Relaxed structures from a DFT study of an N vacancy near the interface of pseudomorphic Al0.5Ga0.5N on GaN(0001)

They can include metastable forms and reference structures, such as a clean host or a free molecule. Learned potentials proposed many of the starting structures, and made any amorphous part.

A periodic cell (Al40Ga120N159, charge -1), relaxed in r2SCAN:
319
Lattice="12.7344 0 0 0 11.0283 0 0 0 25.6158" pbc="T T T"
N 3.186 1.85 0.676
N 6.372 1.848 0.726
N 0.008 1.851 0.719
N 9.554 1.85 0.68
N 1.595 4.608 0.677
N 4.783 4.611 0.72
N 7.966 4.609 0.689
N 11.151 4.609 0.728
N 0.002 7.366 0.682
N 3.188 7.371 0.735
N 6.375 7.369 0.691
N 9.56 7.367 0.729
N 1.597 10.127 0.719
N 4.778 10.125 0.676
N 7.967 10.124 0.728
N 11.145 10.121 0.679
Ga 1.602 0.936 1.343
Ga 4.773 0.93 1.333
Ga 7.969 0.935 1.345
Ga 11.143 0.929 1.33
Ga 0.012 3.691 1.341
Ga 3.185 3.688 1.325
Ga 6.376 3.692 1.339
Ga 9.552 3.685 1.336
Ga 1.59 6.442 1.333
Ga 4.786 6.449 1.341
Ga 7.961 6.444 1.338
Ga 11.153 6.449 1.347
Ga 0.001 9.202 1.33
Ga 3.192 9.211 1.344
Ga 6.366 9.205 1.335
Ga 9.561 9.206 1.347
N 1.596 0.927 3.3
N 4.775 0.925 3.294
N 7.964 0.927 3.302
N 11.143 0.924 3.292
N 0.004 3.683 3.299
N 3.184 3.682 3.29
N 6.372 3.684 3.299
N 9.552 3.681 3.296
N 1.591 6.438 3.294
N 4.78 6.441 3.3
N 7.961 6.439 3.299
N 11.147 6.441 3.304
N 0.001 9.196 3.293
N 3.187 9.2 3.301
N 6.367 9.198 3.296
N 9.555 9.198 3.303
Ga 0.001 1.844 3.928
Ga 3.186 1.846 3.93
Ga 6.369 1.845 3.928
Ga 9.554 1.844 3.933
Ga 1.595 4.601 3.93
Ga 4.777 4.601 3.926
Ga 7.962 4.601 3.932
Ga 11.145 4.6 3.929
Ga 0.003 7.359 3.932
Ga 3.185 7.358 3.925
Ga 6.37 7.359 3.932
Ga 9.553 7.358 3.932
Ga 1.593 10.116 3.928
Ga 4.778 10.117 3.933
Ga 7.96 10.115 3.93
Ga 11.146 10.116 3.932
N 3.183 1.838 5.887
N 6.367 1.838 5.886
N 9.551 1.838 5.889
N 12.733 1.838 5.886
N 1.591 4.595 5.887
N 4.775 4.595 5.885
N 7.959 4.595 5.889
N 11.141 4.595 5.887
N -0.001 7.352 5.889
N 3.183 7.351 5.884
N 6.368 7.352 5.889
N 9.55 7.352 5.89
N 1.59 10.108 5.886
N 4.776 10.109 5.889
N 7.959 10.109 5.888
N 11.142 10.109 5.888
Ga 1.59 0.918 6.521
Ga 4.776 0.919 6.522
Ga 7.958 0.918 6.524
Ga 11.141 0.918 6.523
Ga 3.183 3.676 6.521
Ga 6.366 3.676 6.522
Ga 9.55 3.676 6.525
Ga 12.733 3.676 6.522
Ga 1.592 6.433 6.522
Ga 4.774 6.432 6.522
Ga 7.958 6.432 6.526
Ga 11.141 6.432 6.525
Ga 3.182 9.187 6.521
Ga 6.368 9.188 6.524
Ga 9.55 9.189 6.525
Ga 12.733 9.189 6.523
N 1.586 0.911 8.477
N 4.774 0.911 8.476
N 7.956 0.912 8.48
N 11.137 0.911 8.477
N 3.18 3.669 8.475
N 6.364 3.67 8.478
N 9.546 3.669 8.48
N 12.729 3.67 8.477
N 1.588 6.426 8.476
N 4.772 6.425 8.478
N 7.956 6.425 8.481
N 11.138 6.425 8.482
N 3.18 9.18 8.476
N 6.366 9.18 8.477
N 9.547 9.182 8.482
N 12.729 9.181 8.476
Ga 3.181 1.83 9.11
Ga 6.364 1.833 9.116
Ga 9.548 1.832 9.119
Ga 12.727 1.831 9.113
Ga 1.589 4.588 9.114
Ga 4.771 4.586 9.117
Ga 7.955 4.587 9.121
Ga 11.137 4.586 9.121
Ga 3.18 7.341 9.119
Ga 6.364 7.343 9.12
Ga 9.546 7.343 9.122
Ga 12.732 7.343 9.117
Ga 1.587 10.097 9.111
Ga 4.774 10.099 9.109
Ga 7.954 10.101 9.12
Ga 11.139 10.102 9.116
N 3.18 1.821 11.06
N 6.364 1.829 11.068
N 9.546 1.828 11.071
N 12.72 1.827 11.064
N 1.587 4.581 11.063
N 4.766 4.579 11.069
N 7.952 4.582 11.074
N 11.132 4.58 11.077
N 3.177 7.332 11.074
N 6.362 7.335 11.072
N 9.542 7.337 11.078
N 12.73 7.336 11.069
N 1.582 10.086 11.062
N 4.774 10.09 11.058
N 7.95 10.095 11.075
N 11.138 10.098 11.069
Ga 1.579 0.9 11.684
Ga 4.776 0.898 11.699
Ga 7.953 0.908 11.71
Ga 11.133 0.906 11.718
Ga 3.175 3.659 11.712
Ga 6.356 3.666 11.719
Ga 9.54 3.663 11.727
Ga 12.731 3.664 11.709
Ga 1.585 6.414 11.721
Ga 4.769 6.411 11.718
Ga 7.95 6.416 11.725
Ga 11.137 6.418 11.712
Ga 3.18 9.174 11.701
Ga 6.36 9.171 11.717
Ga 9.545 9.178 11.71
Ga 12.725 9.172 11.716
N 1.596 0.906 13.62
N 4.756 0.87 13.647
N 3.209 9.188 13.648
N 7.983 0.923 13.659
N 11.1 0.886 13.68
N 3.14 3.623 13.663
N 9.507 3.645 13.691
N 0.026 3.678 13.657
N 6.377 3.683 13.669
N 1.556 6.39 13.681
N 4.797 6.417 13.668
N 7.921 6.394 13.686
N 11.165 6.43 13.661
N 6.333 9.146 13.677
N 12.691 9.148 13.676
N 9.574 9.191 13.659
Al 3.175 1.788 14.21
Ga 6.357 1.827 14.282
Al 9.541 1.824 14.271
Ga 12.731 1.823 14.275
Al 1.599 4.564 14.283
Ga 4.737 4.558 14.332
Al 7.938 4.576 14.286
Ga 11.141 4.575 14.294
Ga 3.18 7.332 14.283
Al 6.356 7.326 14.272
Ga 9.544 7.335 14.286
Al 12.729 7.328 14.268
Ga 1.585 10.088 14.27
Al 4.771 10.086 14.258
Ga 7.95 10.095 14.282
Al 11.136 10.093 14.266
N 3.139 1.662 16.045
N 4.748 10.048 16.148
N 0.024 1.842 16.231
N 6.384 1.848 16.237
N 9.508 1.81 16.163
N 1.564 4.551 16.165
N 7.897 4.558 16.182
N 6.327 7.307 16.159
N 12.693 7.308 16.157
N 3.207 7.353 16.231
N 9.574 7.356 16.242
N 1.601 10.08 16.221
N 7.982 10.118 16.238
N 11.102 10.079 16.159
N 4.734 4.566 16.285
N 11.17 4.591 16.253
Al 1.587 0.878 16.771
Ga 4.757 0.881 16.771
Al 7.949 0.92 16.806
Ga 11.129 0.909 16.805
Al 0.03 3.67 16.823
Ga 9.526 3.664 16.819
Ga 1.588 6.399 16.799
Al 4.763 6.405 16.826
Ga 7.938 6.415 16.818
Al 11.143 6.42 16.807
Al 3.183 9.172 16.797
Ga 6.355 9.16 16.81
Al 9.548 9.185 16.805
Ga 12.715 9.158 16.805
Al 6.311 3.675 16.851
Ga 3.098 3.458 16.979
N 1.587 0.886 18.67
N 4.748 0.896 18.736
N 7.985 0.966 18.699
N 0.111 3.725 18.723
N 6.32 3.738 18.739
N 11.177 6.455 18.7
N 4.845 6.551 18.695
N 3.216 9.227 18.69
N 9.584 9.221 18.698
N 11.106 0.918 18.765
N 9.512 3.675 18.777
N 7.93 6.429 18.776
N 1.561 6.457 18.755
N 6.349 9.199 18.769
N 12.684 9.165 18.764
Al 3.151 1.837 19.176
Ga 0.021 1.858 19.322
Ga 6.348 1.886 19.331
Al 9.54 1.854 19.335
Al 7.91 4.604 19.343
Ga 11.176 4.603 19.337
Ga 3.209 7.373 19.334
Al 6.377 7.381 19.346
Ga 9.56 7.362 19.337
Al 12.727 7.353 19.333
Ga 1.588 10.095 19.33
Al 4.771 10.116 19.325
Ga 7.967 10.141 19.333
Al 11.136 10.12 19.33
Al 1.739 4.662 19.371
Ga 4.537 4.703 19.432
N 3.143 1.879 21.122
N 9.519 1.836 21.23
N 7.939 4.596 21.238
N 6.349 7.37 21.243
N 12.706 7.35 21.23
N 4.741 10.117 21.222
N 11.111 10.106 21.226
N 0.031 1.875 21.289
N 6.402 1.881 21.299
N 1.552 4.6 21.261
N 11.18 4.63 21.301
N 3.227 7.397 21.308
N 9.591 7.388 21.302
N 1.628 10.147 21.294
N 7.999 10.152 21.299
N 4.864 4.673 21.429
Al 1.61 0.957 21.825
Ga 4.755 0.957 21.823
Ga 3.207 3.72 21.839
Al 7.964 0.944 21.862
Ga 11.139 0.932 21.857
Al 0.009 3.696 21.862
Al 6.391 3.706 21.883
Ga 9.55 3.692 21.861
Ga 7.956 6.448 21.87
Ga 1.596 6.455 21.871
Al 4.802 6.48 21.902
Al 11.155 6.452 21.866
Al 3.193 9.217 21.862
Ga 6.365 9.22 21.864
Al 9.56 9.211 21.863
Ga 12.731 9.205 21.86
N 1.642 0.965 23.734
N 4.738 0.925 23.8
N 11.115 0.915 23.822
N 8.002 0.957 23.761
N 0.04 3.712 23.762
N 3.156 3.672 23.821
N 6.427 3.707 23.785
N 9.527 3.674 23.827
N 1.565 6.436 23.833
N 7.932 6.432 23.834
N 4.819 6.497 23.797
N 11.187 6.471 23.764
N 3.224 9.236 23.761
N 6.34 9.198 23.828
N 9.593 9.228 23.762
N 12.706 9.19 23.824
Ga 0.015 1.857 24.377
Al 3.187 1.861 24.389
Ga 6.375 1.855 24.384
Al 9.555 1.854 24.394
Al 1.599 4.609 24.387
Ga 4.792 4.619 24.367
Al 7.969 4.61 24.405
Ga 11.156 4.613 24.388
Al 0.004 7.369 24.397
Ga 3.192 7.383 24.398
Al 6.376 7.379 24.408
Ga 9.564 7.372 24.389
Ga 1.603 10.139 24.375
Al 4.776 10.135 24.387
Ga 7.972 10.133 24.387
Al 11.146 10.125 24.394

A periodic cell (Al40Ga120N159, net moment 1 μB), relaxed in r2SCAN:
319
Lattice="12.7344 0 0 0 11.0283 0 0 0 25.6158" pbc="T T T"
N 0.009 1.844 0.721
N 3.188 1.841 0.678
N 6.375 1.84 0.731
N 9.557 1.84 0.682
N 1.598 4.598 0.678
N 4.785 4.6 0.724
N 7.968 4.598 0.688
N 11.154 4.599 0.723
N 0.007 7.354 0.676
N 3.189 7.357 0.727
N 6.374 7.356 0.687
N 9.561 7.357 0.728
N 1.6 10.115 0.723
N 4.779 10.112 0.68
N 7.968 10.114 0.728
N 11.148 10.111 0.68
Ga 1.603 0.926 1.348
Ga 4.775 0.919 1.339
Ga 11.145 0.919 1.336
Ga 0.013 3.682 1.349
Ga 3.186 3.677 1.336
Ga 6.379 3.683 1.349
Ga 9.555 3.676 1.339
Ga 1.593 6.433 1.338
Ga 4.787 6.44 1.348
Ga 7.962 6.435 1.341
Ga 11.156 6.439 1.348
Ga 0.002 9.19 1.335
Ga 3.194 9.197 1.349
Ga 6.368 9.192 1.34
Ga 7.972 0.925 1.352
Ga 9.563 9.197 1.351
N 1.596 0.923 3.302
N 4.776 0.92 3.297
N 7.964 0.922 3.306
N 11.144 0.92 3.295
N 0.005 3.679 3.303
N 3.185 3.677 3.295
N 6.372 3.679 3.304
N 9.553 3.677 3.297
N 1.593 6.434 3.296
N 4.78 6.437 3.303
N 7.96 6.435 3.299
N 11.148 6.436 3.303
N 0.001 9.191 3.294
N 3.188 9.194 3.303
N 6.368 9.193 3.298
N 9.556 9.194 3.304
Ga 0.002 1.84 3.932
Ga 3.187 1.841 3.936
Ga 6.369 1.84 3.933
Ga 9.555 1.841 3.937
Ga 1.596 4.598 3.936
Ga 4.777 4.597 3.932
Ga 7.963 4.598 3.936
Ga 11.145 4.597 3.933
Ga 0.004 7.355 3.936
Ga 3.185 7.354 3.932
Ga 6.37 7.355 3.937
Ga 9.553 7.354 3.933
Ga 1.593 10.111 3.932
Ga 4.778 10.112 3.938
Ga 7.961 10.111 3.934
Ga 11.147 10.112 3.935
N 3.183 1.839 5.892
N 6.366 1.839 5.891
N 9.55 1.839 5.893
N 12.733 1.839 5.89
N 1.591 4.597 5.892
N 4.774 4.596 5.89
N 7.958 4.596 5.893
N 11.141 4.596 5.89
N -0.001 7.354 5.892
N 3.182 7.353 5.89
N 6.366 7.354 5.893
N 9.549 7.353 5.891
N 1.591 10.11 5.889
N 4.775 10.111 5.893
N 7.957 10.11 5.892
N 11.142 10.111 5.892
Ga 1.59 0.92 6.525
Ga 4.774 0.92 6.527
Ga 7.957 0.92 6.527
Ga 11.141 0.92 6.525
Ga 3.182 3.678 6.526
Ga 6.365 3.677 6.526
Ga 9.549 3.678 6.526
Ga 12.732 3.677 6.525
Ga 1.591 6.435 6.526
Ga 4.773 6.434 6.526
Ga 7.957 6.434 6.527
Ga 11.14 6.434 6.526
Ga -0.001 9.192 6.525
Ga 3.182 9.191 6.526
Ga 6.366 9.191 6.527
Ga 9.549 9.191 6.526
N 1.586 0.918 8.483
N 4.771 0.919 8.483
N 7.952 0.919 8.485
N 11.136 0.919 8.481
N 3.178 3.676 8.481
N 6.361 3.676 8.484
N 9.543 3.676 8.482
N 12.728 3.676 8.483
N 1.587 6.434 8.482
N 4.77 6.433 8.483
N 7.953 6.433 8.483
N 11.136 6.434 8.483
N 3.178 9.19 8.484
N 6.362 9.189 8.483
N 9.544 9.19 8.485
N 12.729 9.191 8.481
Ga 3.179 1.838 9.115
Ga 6.36 1.838 9.121
Ga 9.545 1.839 9.116
Ga 12.727 1.837 9.116
Ga 1.587 4.596 9.114
Ga 4.768 4.594 9.119
Ga 7.952 4.595 9.119
Ga 11.134 4.595 9.117
Ga 3.178 7.351 9.119
Ga 6.361 7.352 9.119
Ga 9.543 7.351 9.119
Ga 12.729 7.353 9.114
Ga 1.586 10.108 9.118
Ga 4.771 10.11 9.117
Ga 7.952 10.108 9.12
Ga 11.138 10.11 9.116
N 3.177 1.838 11.07
N 6.355 1.838 11.08
N 9.543 1.838 11.072
N 12.723 1.834 11.073
N 1.583 4.596 11.069
N 4.762 4.592 11.076
N 7.947 4.595 11.075
N 11.127 4.593 11.074
N 3.175 7.349 11.078
N 9.537 7.35 11.077
N 6.357 7.35 11.075
N 12.726 7.354 11.069
N 1.582 10.107 11.076
N 4.769 10.109 11.073
N 7.946 10.106 11.079
N 11.135 10.11 11.071
Ga 1.584 0.919 11.703
Ga 4.764 0.917 11.717
Ga 7.95 0.919 11.706
Ga 11.13 0.917 11.714
Ga 3.171 3.674 11.713
Ga 6.353 3.678 11.714
Ga 9.536 3.674 11.716
Ga 12.722 3.675 11.698
Ga 1.581 6.434 11.71
Ga 4.766 6.427 11.713
Ga 7.946 6.431 11.718
Ga 11.133 6.433 11.702
Ga 3.177 9.19 11.706
Ga 6.356 9.185 11.718
Ga 9.542 9.19 11.705
Ga 12.723 9.189 11.714
N 0.012 3.691 13.648
N 1.613 0.937 13.657
N 4.733 0.9 13.684
N 7.978 0.935 13.659
N 11.099 0.9 13.681
N 3.132 3.655 13.675
N 6.374 3.696 13.67
N 9.501 3.657 13.682
N 1.549 6.421 13.673
N 4.793 6.437 13.67
N 7.914 6.413 13.685
N 11.161 6.451 13.656
N 3.205 9.207 13.659
N 6.324 9.165 13.686
N 9.571 9.207 13.659
N 12.693 9.174 13.68
Al 1.573 4.597 14.245
Al 3.172 1.842 14.264
Ga 6.358 1.839 14.278
Al 9.538 1.837 14.263
Ga 12.724 1.838 14.27
Ga 4.741 4.581 14.31
Al 7.939 4.593 14.268
Ga 11.127 4.595 14.271
Al 6.351 7.343 14.271
Ga 3.176 7.35 14.277
Ga 9.539 7.351 14.275
Al 12.722 7.353 14.258
Ga 1.584 10.11 14.276
Al 4.766 10.107 14.264
Ga 7.948 10.107 14.277
Al 11.132 10.109 14.261
N 1.505 4.598 16.123
N 3.142 1.807 16.155
N 9.507 1.817 16.159
N 0.02 1.854 16.231
N 6.39 1.853 16.236
N 7.902 4.574 16.162
N 11.147 4.612 16.23
N 6.315 7.318 16.168
N 12.684 7.341 16.154
N 3.205 7.367 16.237
N 9.567 7.368 16.235
N 1.613 10.126 16.237
N 4.736 10.085 16.16
N 7.978 10.121 16.236
N 11.099 10.091 16.158
N 4.747 4.582 16.279
Al 1.591 0.924 16.796
Ga 4.762 0.914 16.788
Al 7.955 0.918 16.801
Ga 11.125 0.915 16.799
Al 6.346 3.675 16.815
Ga 9.521 3.671 16.803
Al 12.716 3.681 16.782
Ga 1.569 6.434 16.778
Al 4.76 6.412 16.821
Ga 7.939 6.424 16.808
Al 11.134 6.436 16.794
Al 3.182 9.19 16.799
Ga 6.35 9.175 16.805
Al 9.546 9.191 16.798
Ga 12.717 9.189 16.799
Ga 3.066 3.65 16.921
N 1.639 0.949 18.695
N 7.997 0.934 18.695
N 0.01 3.694 18.681
N 6.434 3.693 18.701
N 1.566 6.414 18.744
N 4.812 6.429 18.713
N 11.179 6.456 18.69
N 3.222 9.207 18.694
N 9.588 9.211 18.693
N 4.754 0.904 18.752
N 11.114 0.899 18.761
N 9.519 3.656 18.764
N 7.931 6.416 18.769
N 6.335 9.166 18.765
N 12.706 9.173 18.761
Ga 0.007 1.842 19.327
Al 3.208 1.823 19.322
Al 9.548 1.835 19.332
Ga 6.387 1.852 19.337
Al 1.551 4.603 19.276
Al 7.963 4.596 19.341
Ga 11.136 4.605 19.333
Ga 3.207 7.346 19.335
Al 6.362 7.339 19.339
Ga 9.559 7.36 19.334
Al 12.73 7.351 19.326
Ga 1.605 10.11 19.333
Al 4.775 10.102 19.33
Ga 7.967 10.111 19.334
Al 11.14 10.107 19.331
Ga 4.767 4.533 19.387
N 3.155 1.834 21.205
N 9.525 1.82 21.225
N 1.586 4.562 21.17
N 7.944 4.579 21.234
N 6.346 7.343 21.232
N 12.713 7.33 21.218
N 4.747 10.098 21.223
N 11.116 10.089 21.223
N 0.038 1.857 21.286
N 6.411 1.862 21.3
N 11.189 4.617 21.292
N 3.227 7.374 21.296
N 9.593 7.373 21.296
N 1.632 10.132 21.292
N 8 10.131 21.296
N 4.854 4.636 21.369
Al 0.021 3.678 21.849
Ga 1.6 6.426 21.848
Al 1.602 0.928 21.857
Ga 4.781 0.922 21.861
Al 7.974 0.924 21.867
Ga 11.141 0.915 21.862
Ga 3.21 3.687 21.855
Al 6.401 3.683 21.889
Ga 9.558 3.673 21.868
Ga 7.961 6.433 21.87
Al 11.158 6.439 21.864
Al 4.799 6.452 21.883
Ga 0 9.186 21.861
Al 3.196 9.198 21.864
Ga 6.369 9.193 21.866
Al 9.564 9.195 21.866
N 0.053 3.703 23.745
N 1.639 0.946 23.751
N 4.748 0.906 23.819
N 8.007 0.943 23.762
N 11.12 0.903 23.821
N 3.159 3.661 23.816
N 6.424 3.696 23.779
N 9.532 3.659 23.826
N 1.568 6.411 23.809
N 7.935 6.418 23.829
N 4.822 6.469 23.776
N 11.189 6.458 23.757
N 3.227 9.216 23.758
N 6.342 9.178 23.825
N 9.596 9.214 23.76
N 12.71 9.172 23.819
Ga 0.016 1.847 24.385
Al 3.189 1.843 24.396
Ga 6.384 1.841 24.397
Al 9.559 1.84 24.4
Al 1.602 4.596 24.396
Ga 4.794 4.604 24.385
Al 7.972 4.598 24.407
Ga 11.163 4.601 24.387
Al 0.008 7.352 24.393
Ga 3.195 7.361 24.392
Al 6.376 7.359 24.406
Ga 9.567 7.359 24.392
Ga 1.605 10.118 24.387
Al 4.78 10.113 24.398
Ga 7.974 10.116 24.393
Al 11.15 10.11 24.398

A periodic cell (Al40Ga120N159, charge +2, net moment 1 μB), relaxed in r2SCAN:
319
Lattice="12.7344 0 0 0 11.0283 0 0 0 25.6158" pbc="T T T"
N 0.001 1.839 0.731
N 3.181 1.839 0.683
N 6.367 1.839 0.731
N 9.548 1.837 0.684
N 1.591 4.593 0.682
N 4.774 4.595 0.728
N 7.956 4.594 0.683
N 11.144 4.596 0.73
N 3.184 7.353 0.731
N 6.364 7.351 0.683
N 9.551 7.353 0.728
N 12.732 7.351 0.684
N 1.593 10.111 0.731
N 4.772 10.109 0.685
N 7.959 10.11 0.729
N 11.14 10.108 0.683
Ga 11.135 0.915 1.349
Ga 9.544 3.673 1.349
Ga 7.953 6.43 1.349
Ga 6.361 9.187 1.349
Ga 12.727 9.187 1.35
Ga 1.597 0.923 1.362
Ga 4.769 0.916 1.351
Ga 7.964 0.922 1.361
Ga 0.004 3.68 1.362
Ga 3.177 3.673 1.353
Ga 6.372 3.68 1.362
Ga 1.585 6.43 1.351
Ga 4.781 6.437 1.362
Ga 11.146 6.437 1.361
Ga 3.188 9.194 1.363
Ga 9.555 9.193 1.359
N 1.593 0.92 3.309
N 4.772 0.918 3.302
N 7.959 0.92 3.308
N 11.14 0.918 3.301
N 0.001 3.678 3.309
N 3.181 3.675 3.303
N 6.367 3.678 3.309
N 9.548 3.675 3.301
N 1.589 6.431 3.302
N 4.776 6.434 3.309
N 7.956 6.432 3.301
N 11.143 6.434 3.308
N 3.184 9.191 3.31
N 6.364 9.189 3.301
N 9.552 9.191 3.307
N 12.732 9.189 3.301
Ga 3.184 1.839 3.946
Ga 6.365 1.838 3.94
Ga 9.551 1.839 3.943
Ga 12.733 1.838 3.94
Ga 1.591 4.596 3.945
Ga 4.774 4.595 3.942
Ga 7.959 4.596 3.943
Ga 11.141 4.595 3.94
Ga 0 7.353 3.943
Ga 3.182 7.351 3.941
Ga 6.367 7.353 3.943
Ga 9.549 7.352 3.939
Ga 1.59 10.109 3.941
Ga 4.776 10.11 3.944
Ga 7.957 10.109 3.939
Ga 11.142 10.11 3.942
N -0.001 1.838 5.896
N 3.183 1.839 5.9
N 6.365 1.838 5.896
N 9.55 1.838 5.896
N 1.591 4.595 5.9
N 4.774 4.595 5.898
N 7.958 4.595 5.897
N 11.142 4.595 5.895
N 0 7.352 5.897
N 3.182 7.352 5.897
N 6.366 7.352 5.897
N 9.55 7.352 5.894
N 1.591 10.11 5.896
N 4.775 10.11 5.898
N 7.958 10.109 5.894
N 11.142 10.109 5.896
Ga 1.59 0.919 6.529
Ga 4.775 0.919 6.529
Ga 7.958 0.918 6.526
Ga 11.142 0.919 6.527
Ga 3.183 3.676 6.53
Ga 6.366 3.676 6.528
Ga 9.55 3.676 6.526
Ga 12.733 3.676 6.528
Ga 1.591 6.433 6.529
Ga 4.774 6.433 6.528
Ga 7.959 6.433 6.526
Ga 11.141 6.433 6.526
Ga -0.001 9.191 6.527
Ga 3.182 9.19 6.527
Ga 6.367 9.191 6.527
Ga 9.549 9.19 6.526
N 1.591 0.919 8.491
N 4.774 0.919 8.488
N 7.958 0.919 8.487
N 11.142 0.919 8.485
N -0.001 3.676 8.49
N 3.182 3.676 8.491
N 6.365 3.676 8.49
N 9.55 3.676 8.485
N 1.59 6.432 8.489
N 4.774 6.432 8.491
N 7.958 6.433 8.484
N 11.141 6.433 8.487
N -0.001 9.19 8.485
N 3.182 9.19 8.488
N 6.366 9.19 8.485
N 9.549 9.19 8.486
Ga 3.183 1.838 9.113
Ga 6.366 1.837 9.112
Ga 9.551 1.839 9.11
Ga 12.731 1.837 9.113
Ga 1.591 4.596 9.113
Ga 4.774 4.594 9.115
Ga 7.96 4.596 9.109
Ga 11.139 4.595 9.112
Ga 3.181 7.352 9.112
Ga 6.369 7.353 9.109
Ga 9.549 7.352 9.112
Ga 12.733 7.353 9.11
Ga 1.589 10.108 9.113
Ga 4.776 10.109 9.11
Ga 7.957 10.108 9.112
Ga 11.142 10.11 9.11
N 3.185 1.839 11.083
N 6.365 1.836 11.079
N 9.552 1.839 11.071
N 12.73 1.836 11.08
N 1.593 4.596 11.082
N 4.772 4.593 11.088
N 7.961 4.597 11.072
N 11.139 4.594 11.078
N 0 7.354 11.073
N 3.18 7.352 11.079
N 6.37 7.354 11.072
N 9.547 7.351 11.076
N 1.588 10.107 11.079
N 4.777 10.109 11.073
N 7.956 10.108 11.076
N 11.143 10.111 11.071
Ga 1.588 0.917 11.691
Ga 4.777 0.914 11.7
Ga 7.962 0.918 11.692
Ga 11.137 0.917 11.703
Ga 3.18 3.675 11.702
Ga 6.374 3.675 11.687
Ga 9.548 3.674 11.703
Ga 12.729 3.675 11.691
Ga 1.587 6.437 11.7
Ga 4.777 6.44 11.687
Ga 7.958 6.433 11.703
Ga 11.141 6.435 11.693
Ga 3.184 9.193 11.692
Ga 6.367 9.189 11.703
Ga 9.551 9.191 11.693
Ga 12.729 9.19 11.703
N 1.619 0.934 13.659
N 4.747 0.897 13.681
N 7.991 0.937 13.654
N 11.111 0.902 13.679
N 0.026 3.693 13.659
N 3.152 3.659 13.71
N 6.404 3.692 13.656
N 9.52 3.658 13.679
N 1.558 6.42 13.682
N 7.928 6.415 13.679
N 4.808 6.458 13.656
N 11.172 6.452 13.655
N 3.214 9.209 13.657
N 6.338 9.172 13.679
N 9.582 9.209 13.654
N 12.701 9.174 13.68
Al 3.185 1.817 14.221
Al 9.551 1.838 14.248
Al 1.574 4.607 14.221
Ga 4.799 4.608 14.219
Al 7.966 4.598 14.247
Al 6.375 7.356 14.247
Al 12.727 7.357 14.246
Al 4.779 10.103 14.246
Al 11.139 10.111 14.248
Ga 6.374 1.834 14.255
Ga 12.729 1.836 14.257
Ga 11.137 4.599 14.258
Ga 3.183 7.358 14.255
Ga 9.551 7.355 14.259
Ga 1.589 10.104 14.258
Ga 7.963 10.11 14.259
N 3.155 1.81 16.161
N 9.518 1.819 16.151
N 0.03 1.856 16.23
N 6.397 1.854 16.228
N 1.553 4.585 16.16
N 4.814 4.617 16.232
N 7.926 4.576 16.152
N 11.173 4.613 16.228
N 6.335 7.331 16.152
N 12.698 7.335 16.151
N 3.212 7.37 16.229
N 9.579 7.37 16.227
N 1.621 10.128 16.229
N 4.743 10.087 16.152
N 7.989 10.127 16.226
N 11.107 10.092 16.151
Ga 3.185 3.677 16.533
Al 1.58 0.915 16.777
Ga 4.79 0.9 16.776
Al 7.969 0.917 16.784
Ga 11.129 0.912 16.789
Al 6.387 3.669 16.774
Ga 9.544 3.668 16.781
Al 12.723 3.67 16.776
Ga 7.955 6.43 16.787
Al 11.141 6.437 16.783
Ga 1.579 6.455 16.775
Al 4.78 6.453 16.774
Al 3.187 9.196 16.783
Ga 6.368 9.185 16.782
Al 9.554 9.192 16.785
Ga 12.718 9.191 16.78
N 1.617 0.936 18.678
N 4.763 0.88 18.745
N 7.994 0.939 18.683
N 0.025 3.69 18.678
N 6.41 3.685 18.677
N 9.516 3.651 18.747
N 1.55 6.444 18.745
N 4.807 6.466 18.678
N 11.175 6.453 18.684
N 3.218 9.21 18.685
N 6.345 9.168 18.747
N 9.585 9.212 18.683
N 12.692 9.181 18.747
N 11.112 0.905 18.753
N 7.926 6.41 18.754
Ga 6.393 1.829 19.342
Al 9.546 1.831 19.329
Ga 12.726 1.835 19.343
Al 7.981 4.597 19.33
Ga 11.108 4.608 19.333
Ga 3.188 7.37 19.342
Al 6.389 7.368 19.33
Ga 9.555 7.364 19.331
Al 12.697 7.382 19.329
Ga 1.581 10.078 19.334
Al 4.791 10.07 19.329
Ga 7.975 10.115 19.331
Al 11.128 10.114 19.329
Al 3.186 1.578 19.395
Al 1.365 4.728 19.395
Ga 4.958 4.699 19.378
N 3.147 1.818 21.213
N 9.514 1.817 21.217
N 1.554 4.575 21.213
N 7.92 4.572 21.214
N 6.328 7.329 21.214
N 12.698 7.332 21.215
N 4.739 10.09 21.215
N 11.105 10.088 21.217
N 0.029 1.856 21.29
N 6.399 1.854 21.288
N 4.802 4.611 21.279
N 11.174 4.612 21.285
N 3.213 7.373 21.288
N 9.58 7.369 21.287
N 1.622 10.13 21.285
N 7.989 10.126 21.287
Al 1.574 0.914 21.885
Ga 4.79 0.902 21.889
Al 7.97 0.916 21.873
Ga 11.124 0.908 21.875
Ga 3.171 3.67 21.867
Al 6.389 3.666 21.882
Ga 9.539 3.666 21.875
Al 12.719 3.666 21.885
Ga 7.952 6.428 21.873
Al 11.142 6.438 21.872
Ga 1.581 6.455 21.89
Al 4.778 6.457 21.883
Al 3.188 9.2 21.875
Ga 6.364 9.184 21.875
Al 9.554 9.191 21.87
Ga 12.716 9.188 21.876
N 1.628 0.941 23.76
N 4.739 0.899 23.823
N 7.993 0.94 23.758
N 11.108 0.9 23.821
N 0.036 3.697 23.76
N 3.147 3.656 23.804
N 6.4 3.697 23.758
N 9.515 3.657 23.821
N 1.557 6.412 23.823
N 7.923 6.413 23.819
N 4.809 6.452 23.758
N 11.178 6.454 23.757
N 3.218 9.211 23.758
N 6.331 9.169 23.82
N 9.586 9.211 23.757
N 12.7 9.17 23.821
Ga 0.001 1.84 24.408
Al 3.178 1.836 24.412
Ga 6.376 1.84 24.409
Al 9.546 1.836 24.41
Al 1.586 4.593 24.412
Ga 4.78 4.598 24.407
Al 7.956 4.596 24.411
Ga 11.144 4.601 24.406
Ga 3.189 7.358 24.41
Al 6.366 7.35 24.411
Ga 9.555 7.357 24.402
Al 12.726 7.351 24.413
Ga 1.596 10.11 24.407
Al 4.772 10.104 24.413
Ga 7.965 10.112 24.403
Al 11.137 10.107 24.41
